Simulation summary

tetragonal Ca2Ge3Pt4Zn (space group No. 115) by DFT-r2SCAN => field gradient Vzz (Ca) 0.94 ×10²¹ V/m², field gradient's asymmetry (Ca) 0.07, quadrupole coupling size (Ca) 0.931 MHz, highest NQR line (Ca) 0.199 MHz, field gradient Vzz (Zn) 1.04 ×10²¹ V/m², field gradient's asymmetry (Zn) 0.00
monoclinic AlK6Sb3 (space group No. 11) by r2SCAN+rVV10 => field gradient Vzz (Al) 4.42 ×10²¹ V/m², field gradient's asymmetry (Al) 0.20, quadrupole coupling size (Al) 15.7 MHz, highest NQR line (Al) 4.66 MHz
monoclinic AgBr4CoRb (space group No. 11) by r2SCAN+U+rVV10 => field gradient Vzz (Rb) -1.26 ×10²¹ V/m², field gradient's asymmetry (Rb) 0.28, quadrupole coupling size (Rb) 4.07 MHz, highest NQR line (Rb) 2.06 MHz, field gradient Vzz (Ag) -4.15 ×10²¹ V/m², field gradient's asymmetry (Ag) 0.90
Ti2Ta4W3 (space group P-3m1) by DFT-r2SCAN => field gradient Vzz (Ti) -0.60 ×10²¹ V/m², field gradient's asymmetry (Ti) 0.00, quadrupole coupling size (Ti) 3.61 MHz, highest NQR line (Ti) 0.774 MHz
orthorhombic Tl(acac) (space group No. 45) by r2SCAN+rVV10 => field gradient Vzz (Tl) -19.9 ×10²¹ V/m², field gradient's asymmetry (Tl) 0.37
monoclinic F6KSbTl2 (space group No. 14) by DFT-r2SCAN => field gradient Vzz (Sb) -2.22 ×10²¹ V/m², field gradient's asymmetry (Sb) 0.43, quadrupole coupling size (Sb) 29.1 MHz, highest NQR line (Sb) 8.45 MHz
rhombohedral As2S4Sn3Te2 (space group No. 166) by r2SCAN+rVV10 => field gradient Vzz (As) -1.76 ×10²¹ V/m², field gradient's asymmetry (As) 0.00, quadrupole coupling size (As) 13.2 MHz, highest NQR line (As) 6.61 MHz, field gradient Vzz (Te) -10.1 ×10²¹ V/m², field gradient's asymmetry (Te) 0.00
orthorhombic GaIn2Pd8 (space group No. 71) by DFT-r2SCAN => field gradient Vzz (In) -3.52 ×10²¹ V/m², field gradient's asymmetry (In) 0.10, quadrupole coupling size (In) 65.7 MHz, highest NQR line (In) 10.9 MHz, field gradient Vzz (Ga) 5.76 ×10²¹ V/m², field gradient's asymmetry (Ga) 0.38